Computed values

PBEsol on HSE06 geometries predicts that the vacancy–chlorine complex (V_O–Cl_O) in m-zirconium dioxide (charge -2, spin 1/2, on the O site with 4 Zr at a mean 2.21 Å and the O site with 3 Zr at a mean 2.09 Å, about C1 symmetry, nucleus: Zr with 6 O at 2.06 to 2.26 Å, 3.47 Å from the atom with the most spin) (remark: hardly checked against measurements for such a metal; much of the isotropic part may be the PAW potential's error; the isotropic part is numerically unsure by about 3 MHz; the orbital term is left out, and may be large; the isotropic part lacks core polarization) has an isotropic ⁹¹Zr hyperfine coupling a of -3.80 MHz.